Formula & Method & Remark & Result \\
\hline
fluorine diffusion along the [001]-tilt Σ13 (510) symmetric grain boundary in bcc Mo & PBEsol & the same calculation in r2SCAN missed its lab check & Q along [001] (formation + migration) 0.48 eV; Q along [1$\bar{5}$0] (formation + migration) 2.81 eV; activation energy difference relative to bulk diffusion, along the easiest direction -0.17 eV; difference between grain-boundary and bulk activation energies plus segregation energy (lowest-barrier direction) -2.98 eV \\
C migration in bulk fcc Ir & RPBE & the same calculation in r2SCAN missed its lab check & E$_{a}$ (diffusion, incl. any defect formation) 1.49 eV \\
Ti transport along the (11$\bar{2}$2)/[1$\bar{1}$00] symmetric tilt grain boundary in hexagonal close-packed Ru & PBEsol & the same calculation in r2SCAN missed its lab check & Q along [1$\bar{1}$00] (formation + migration) 4.39 eV; Q along [11$\bar{2}$$\bar{3}$] (formation + migration) 3.77 eV; activation energy difference relative to bulk diffusion, along the easiest direction -1.56 eV; difference between grain-boundary and bulk activation energies plus segregation energy (lowest-barrier direction) -1.86 eV \\
Y diffusion along the Σ11 (113)[1$\bar{1}$0] symmetric tilt grain boundary in fcc Rh & r2SCAN & this method missed its lab check & Q along [1$\bar{1}$0] (formation + migration) 2.64 eV; Q along [33$\bar{2}$] (formation + migration) 3.12 eV; activation energy difference relative to bulk diffusion, along the easiest direction -0.49 eV; difference between grain-boundary and bulk activation energies plus segregation energy (lowest-barrier direction) -1.22 eV \\